DFT results

[hybrid DFT (HSE06)] wurtzite AlN, hydrogen–gallium complex (H_i–Ga_Al), charge 0, spin 1/2, about Cs symmetry, nucleus: Al with 4 N at 1.90 to 1.92 Å and 1 H at 1.97 Å, 1.97 Å from the atom with the most spin, mean of 2 alike (remark: this charge is never the stable one): e²qQ/h of ²⁷Al = 2.20 MHz, η_Q = 0.23, local spin population from Voronoi analysis = 0.004 electrons, s-projected spin magnetization within the atom's PAW sphere = -0.002 electrons, local p-channel spin population (PAW-sphere projection) = -0.003 electrons, d-projected spin magnetization within the atom's PAW sphere = 0.007 electrons
[PBEsol on HSE06 geometries] α-Al2O3, vacancy–calcium complex (V_Al–Ca_Al), charge -3, spin 1/2, about C1 symmetry, nucleus: Al with 6 O at 1.82 to 1.97 Å, 3.86 Å from the atom with the most spin (remark: the sign means little, as η is near 1): e²qQ/h of ²⁷Al = -2.39 MHz